Simulation summary

With r2SCAN on r2SCAN+rVV10 geometries, we obtain for a C atom (in CH3Al; bonded to 3 H and Al) of the adsorbed product of the step AlMe2* → AlMe* + Me* (earlier: AlMe3 monomer dissociates at its bond to Me) on adsorbate-free Ta (110) facet (coverage 0.81 per nm²) (remark: the product may have lower forms) a C Bader charge (ground state) of -0.75 e.
Calculations on a C atom (in C16H41HfN4, which has no bond to the surface; bonded to 2 H, N and C; C-N 1.50 Å, C-C 1.52 Å; one of 3 alike) of reacted Hf(NEt2)4 (turned into C16H41HfN4 (with H from the slab, with no bond to the surface)) on H-covered Ru(0001) (θ = 1 ML, fcc sites) (coverage 0.63 per nm²) with r2SCAN on r2SCAN+rVV10 geometries (remark: other products may be lower; the hole is probably overscreened in this small cell) yield a Bader atomic charge q(C) in the core-hole final state, hole charge counted of -0.80 e and a gain in QTAIM electron population of the adsorbate due to the core hole (exaggerates the charge transfer) of 0.29.
Calculations on a C atom (in C4H10N; bonded to 2 H, N and C; one of 2 alike) of the adsorbed product of the step Ta(NtBu)(NEt2)3 → Ta(NtBu)(NEt2)2* + NEt2* on bare TiN(100) (coverage 0.86 per nm²) with r2SCAN on r2SCAN+rVV10 geometries (remark: the product may have lower forms) yield a C Bader charge (ground state) of 0.50 e.
Calculations on a C atom (in C7H9Ru; bonded to 3 H and C) of the adsorbed product of the step Ru(EtCp)2 → Ru(EtCp)* + EtCp* on Ir(111) with one fcc-bound O atom per four top-layer Ir atoms (2×2 periodicity) (coverage 0.98 per nm²) with r2SCAN on r2SCAN+rVV10 geometries (remark: the product may have lower forms) yield a C Bader charge (ground state) of 0.00 e, a Bader atomic charge q(C) in the core-hole final state, hole charge counted of -1.12 e and a gain in QTAIM electron population of the adsorbate due to the core hole (exaggerates the charge transfer) of 0.61.
With r2SCAN on r2SCAN+rVV10 geometries, we obtain for a C atom (in C9H24N3Zr; bonded to 3 H and N; one of 3 alike) of the adsorbed product of the step O-H* + Zr(NEtMe)4 → O-Zr(NEtMe)3* + HNEtMe on hydroxylated hexagonal La2O3(0001) with a surface OH concentration of 10.0 × 10¹⁴ cm⁻² (coverage 0.83 per nm²) (remark: one of several forms of this termination; the surface is metastable, as it has a lower form; the product may have lower forms) a C Bader charge (ground state) of 0.38 e and a full span of initial-state C 1s XPS shifts within the set of like atoms (highest − lowest) of 0.16 eV.
Calculations on a C atom (bonded to 3 H and C) of intact adsorbed acetic acid on clean α-Al2O3(1-102) (coverage 0.82 per nm²) with r2SCAN on r2SCAN+rVV10 geometries (remark: at best metastable, as a reacted form is lower) yield a C Bader charge (ground state) of 0.00 e, a Bader atomic charge q(C) in the core-hole final state, hole charge counted of -1.10 e and a gain in QTAIM electron population of the adsorbate due to the core hole (exaggerates the charge transfer) of 0.18.
Calculations on a C atom (in a molecule with no bond to the surface; bonded to 3 C and Ru; one of 2 alike) of intact adsorbed Ru(EtCp)2 on (0001) surface of β-Si3N4 with NH2 and NH coverages of 6.0 and 6.0 nm⁻² (coverage 0.67 per nm²) with r2SCAN on r2SCAN+rVV10 geometries yield a C Bader charge (ground state) of -0.11 e, a Bader atomic charge q(C) in the core-hole final state, hole charge counted of -1.20 e and a gain in QTAIM electron population of the adsorbate due to the core hole (exaggerates the charge transfer) of 0.05.
Calculations on a C atom (in C2HF3O2; bonded to 2 O and C, and to C of the surface) of reacted CF3COOH (turned into C3H4F3O2 (with CH3 from the slab, on Si)) on amorphous SiO2 with surface densities of 2.1 OSi(CH3)3 and 2.1 OH per nm² (coverage 0.69 per nm²) with r2SCAN on r2SCAN+rVV10 geometries (remark: one small patch, and a learned potential made the glass; the surface is metastable, as it has a lower form; other products may be lower) yield a C Bader charge (ground state) of 1.17 e, a Bader atomic charge q(C) in the core-hole final state, hole charge counted of 0.04 e and a gain in QTAIM electron population of the adsorbate due to the core hole (exaggerates the charge transfer) of 0.61.
Calculations on a C atom (bonded to H and 2 C; one of 2 alike) of intact adsorbed pyridine on bare (11-20) face of 4H-SiC (coverage 0.93 per nm²) with r2SCAN on r2SCAN+rVV10 geometries yield a C Bader charge (ground state) of -0.06 e, a Bader atomic charge q(C) in the core-hole final state, hole charge counted of -1.22 e, a gain in QTAIM electron population of the adsorbate due to the core hole (exaggerates the charge transfer) of 0.38 and a full span of initial-state C 1s XPS shifts within the set of like atoms (highest − lowest) of 0.17 eV.
With r2SCAN on r2SCAN+rVV10 geometries, we obtain for a C atom (in C2H3O2; bonded to 2 O and C) of reacted acetic acid (split into C2H3O2 (on Hf) and H (on O)) on bare a-HfO2 (coverage 0.84 per nm²) (remark: one small patch, and a learned potential made the glass; other products may be lower) a C Bader charge (ground state) of 1.64 e.
With r2SCAN on r2SCAN+rVV10 geometries, we obtain for a C atom (bonded to H, 2 C and Ru; C-C 1.44 to 1.49 Å, C-Ru 2.22 Å; one of 2 alike) of intact adsorbed Ru(EtCp)2 on bare Ge(100) slab with p(2×2) dimer buckling (coverage 0.78 per nm²) (remark: partly dissociated, with a bond stretched by over 18%) a C Bader charge (ground state) of -0.12 e, a Bader atomic charge q(C) in the core-hole final state, hole charge counted of -1.17 e and a gain in QTAIM electron population of the adsorbate due to the core hole (exaggerates the charge transfer) of 0.39.
With r2SCAN on r2SCAN+rVV10 geometries, we obtain for a C atom (bonded to 3 H and N; C-N 1.44 Å; one of 7 alike) of intact adsorbed Sn(NMe2)4 on bare cubic TaN(100), distorted (coverage 0.65 per nm²) (remark: the thin slab distorts; the surface is metastable, as it has a lower form; at best metastable, as a reacted form is lower) a C Bader charge (ground state) of 0.42 e, a Bader atomic charge q(C) in the core-hole final state, hole charge counted of -0.76 e, a gain in QTAIM electron population of the adsorbate due to the core hole (exaggerates the charge transfer) of 0.59 and a full span of initial-state C 1s XPS shifts within the set of like atoms (highest − lowest) of 0.64 eV.
With r2SCAN on r2SCAN+rVV10 geometries, we obtain for a C atom (in CO2; bonded to 2 O, and to Si of the surface) of reacted CO2 (inserted into a surface Si-Si bond) on Si(100)-(2×1) with one NH2 and one H coadsorbed on each dimer in a non-alternating arrangement along the row (coverage 0.85 per nm²) (remark: other products may be lower; less sure, as electrons probably drifted into a level that the hole pulls down) a Bader atomic charge q(C) in the core-hole final state, hole charge counted of 0.23 e and a gain in QTAIM electron population of the adsorbate due to the core hole (exaggerates the charge transfer) of 0.59.
With r2SCAN on r2SCAN+rVV10 geometries, we obtain for a C atom (bonded to H, 2 C and Co; one of 3 alike) of intact adsorbed CoCp2 on adsorbate-free Rh (111) facet (coverage 1.01 per nm²) (remark: partly dissociated, with a bond stretched by over 18%; includes a rearrangement of the slab) a C Bader charge (ground state) of -0.12 e, a Bader atomic charge q(C) in the core-hole final state, hole charge counted of -1.27 e, a gain in QTAIM electron population of the adsorbate due to the core hole (exaggerates the charge transfer) of 0.92 and a full span of initial-state C 1s XPS shifts within the set of like atoms (highest − lowest) of 0.20 eV.
Calculations on a C atom (bonded to H and 2 C; one of 4 alike) of intact adsorbed MgCp2 on clean GaN(10-10) slab (coverage 1.01 per nm²) with r2SCAN on r2SCAN+rVV10 geometries (remark: partly dissociated, with a bond stretched by over 18%) yield a C Bader charge (ground state) of -0.19 e, a Bader atomic charge q(C) in the core-hole final state, hole charge counted of -1.26 e, a gain in QTAIM electron population of the adsorbate due to the core hole (exaggerates the charge transfer) of 0.25 and a full span of initial-state C 1s XPS shifts within the set of like atoms (highest − lowest) of 0.33 eV.
Calculations on a C atom (in C5H7O2; bonded to 3 H and C; one of 2 alike) of reacted acetylacetone (enol) (split into C5H7O2 (on Zr) and H (on O)) on ZrO2(001) (monoclinic, hydroxylated, bridging OH at 7.5 nm⁻²) (coverage 0.93 per nm²) with r2SCAN on r2SCAN+rVV10 geometries (remark: other products may be lower) yield a C Bader charge (ground state) of -0.08 e, a Bader atomic charge q(C) in the core-hole final state, hole charge counted of -1.14 e, a gain in QTAIM electron population of the adsorbate due to the core hole (exaggerates the charge transfer) of 0.10 and a full span of initial-state C 1s XPS shifts within the set of like atoms (highest − lowest) of 0.11 eV.
Calculations on a C atom (bonded to 2 H, N and C; one of 4 alike) of intact adsorbed Hf(NEtMe)4 on OH-terminated amorphous InGaZnO4 (6.9 OH nm⁻²) (coverage 0.43 per nm²) with r2SCAN on r2SCAN+rVV10 geometries (remark: one small patch, and a learned potential made the glass; the surface is metastable, as it has a lower form; at best metastable, as a reacted form is lower) yield a C Bader charge (ground state) of 0.42 e, a Bader atomic charge q(C) in the core-hole final state, hole charge counted of -0.73 e, a gain in QTAIM electron population of the adsorbate due to the core hole (exaggerates the charge transfer) of 0.10 and a full span of initial-state C 1s XPS shifts within the set of like atoms (highest − lowest) of 0.30 eV.
With r2SCAN on r2SCAN+rVV10 geometries, we obtain for a C atom (in C14H20HfO; bonded to H, 2 C and Hf, and to Mo of the surface) of reacted Hf(MeCp)2Me(OMe) (rearranged) on adsorbate-free Mo (110) facet (coverage 0.65 per nm²) (remark: other products may be lower) a C Bader charge (ground state) of -0.37 e, a Bader atomic charge q(C) in the core-hole final state, hole charge counted of -1.33 e and a gain in QTAIM electron population of the adsorbate due to the core hole (exaggerates the charge transfer) of 0.68.
Calculations on a C atom (bonded to 2 O and C) of intact adsorbed acetic acid on bare In0.5Ga0.5As(110) (coverage 0.69 per nm²) with r2SCAN on r2SCAN+rVV10 geometries (remark: the alloy is an ordered stand-in) yield a C Bader charge (ground state) of 1.58 e.
With r2SCAN on r2SCAN+rVV10 geometries, we obtain for a C atom (in a molecule with no bond to the surface; bonded to 3 H and C) of intact adsorbed Pt(MeCp)Me3 on clean NiAl(110) slab (coverage 1.08 per nm²) a C Bader charge (ground state) of 0.01 e, a Bader atomic charge q(C) in the core-hole final state, hole charge counted of -1.16 e and a gain in QTAIM electron population of the adsorbate due to the core hole (exaggerates the charge transfer) of 0.31.
With r2SCAN on r2SCAN+rVV10 geometries, we obtain for a C atom (bonded to H, 2 C and Hf; one of 5 alike) of intact adsorbed HfCp(NMe2)3 on bare Si0.5Ge0.5(100), with buckled dimers (p(2×2)) (coverage 0.82 per nm²) (remark: one random arrangement of the alloy; partly dissociated, with a bond stretched by over 18%; at best metastable, as a reacted form is lower) a C Bader charge (ground state) of -0.18 e, a Bader atomic charge q(C) in the core-hole final state, hole charge counted of -1.29 e, a gain in QTAIM electron population of the adsorbate due to the core hole (exaggerates the charge transfer) of 0.20 and a full span of initial-state C 1s XPS shifts within the set of like atoms (highest − lowest) of 0.14 eV.
With r2SCAN meta-GGA, we obtain for an extra C atom in amorphous Ti35Si22N43 (in one cell, at the highest saddle of the easiest endless path, with nearby atoms Si 1.87, Ti 1.97, Ti 1.98 Å away) (remark: a learned potential made the glass) a Bader charge on C of -1.99 e, an approximate volume change per added C atom of 4.9 Å³, a Δμ_cell from adding C of 0.64 Bohr magnetons and a maximum host-atom displacement (N atom) of 1.33 Å.
Calculations on a C atom (in C2H5; bonded to 3 H and C; one of 2 alike) of reacted AlEt3 (split into C2H5Al (on Pd) and 2 × C2H5 (on Pd)) on bare Pd(111) (coverage 0.95 per nm²) with r2SCAN on r2SCAN+rVV10 geometries (remark: other products may be lower) yield a C Bader charge (ground state) of -0.02 e, a Bader atomic charge q(C) in the core-hole final state, hole charge counted of -1.13 e and a gain in QTAIM electron population of the adsorbate due to the core hole (exaggerates the charge transfer) of 0.58.